With r2SCAN meta-GGA, we obtain for Sr2IrGa7 [P-4m2] a field gradient Vzz (Ir) of -15.8 ×10²¹ V/m² and a field gradient's asymmetry (Ir) of 0.00.
Calculations on Pt3Ga7 [Im-3m, no. 229] with r2SCAN meta-GGA yield a field gradient Vzz (Pt) of -12.3 ×10²¹ V/m² and a field gradient's asymmetry (Pt) of 0.00.
Calculations on cubic potassium bromoplatinate [Fm-3m, no. 225] with HSE06 with spin–orbit coupling yield a undoped Seebeck coefficient (900 K) of -689 μV/K.
With r2SCAN meta-GGA, we obtain for ScAuGa [Pnma] a quadrupole coupling size (Au) of 258 MHz and a highest NQR line (Au) of 129 MHz.
With r2SCAN meta-GGA, we obtain for BaBi(CO3)2 [C2/c] a field gradient Vzz (C) of 3.15 ×10²¹ V/m².
With r2SCAN meta-GGA, we obtain for the 197Au Mössbauer spectrum of Sr3Pt2Au2Ge4 [Immm] a quadrupole splitting (Au) of 3.87 mm/s, a field gradient Vzz (Au) of 35.9 ×10²¹ V/m² and a field gradient's asymmetry (Au) of 0.31.
With r2SCAN meta-GGA, we obtain for Ba2MgAu6Al [R-3m, no. 166] a field gradient Vzz (Au) of -18.7 ×10²¹ V/m², a field gradient's asymmetry (Au) of 0.49, a quadrupole coupling size (Au) of 248 MHz and a highest NQR line (Au) of 129 MHz.
With r2SCAN meta-GGA, we obtain for Ti2O(PO4)2 [P-1, no. 2] (T = 600 K) a lattice thermal conductivity (a) of 2.2 W/(m K), a lattice thermal conductivity (b) of 1.7 W/(m K) and a lattice thermal conductivity (c) of 2.3 W/(m K).
Calculations on SrIr2Zn3 [Cmcm, no. 63] with r2SCAN meta-GGA yield a field gradient Vzz (Ir) of -37.8 ×10²¹ V/m² and a field gradient's asymmetry (Ir) of 0.30.
With r2SCAN meta-GGA, we obtain for Zr3RhPt2ZnIn2 [Amm2, no. 38] a field gradient Vzz (Pt) of 34.4 ×10²¹ V/m² and a field gradient's asymmetry (Pt) of 0.22.
With r2SCAN meta-GGA, we obtain for Ni5SbAs [P4/mmm, no. 123] a shear modulus of 55.3 GPa, a Young's modulus of 150 GPa and a universal anisotropy index of 0.33.
Calculations on Ba2AgSb [Amm2, no. 38] with r2SCAN+rVV10 yield a field gradient's asymmetry (Sb) of 0.17.
With r2SCAN with HSE06 band edges, we obtain for a Eu_Tm center in double perovskite Ba2TmNbO6 (under the most favorable growth conditions for the defect) a formation energy with Fermi level in mid gap of 0.15 eV.
Calculations on a Zn_i center in LiNbO3-type zinc tin trioxide [R3c, no. 161] (under the most favorable growth conditions for the defect) with r2SCAN with HSE06 band edges (remark: further charges may be stable) yield a formation energy with Fermi level in mid gap of -0.76 eV.
With HSE06 with spin–orbit coupling, we obtain for hole carriers in BaMg2Pb2 [P4/nmm, no. 129] a Seebeck coefficient at 300 K (doping 1e+18 per cm³) of -19 μV/K, a Seebeck coefficient at 300 K (doping 1e+19 per cm³) of -19 μV/K and a Seebeck coefficient at 300 K (doping 1e+20 per cm³) of -24 μV/K.
With r2SCAN with HSE06 band edges, we obtain for a Cu_Mg center in rock salt magnesium monoxide a transition level above valence band (+2/+1) of 0.09 eV.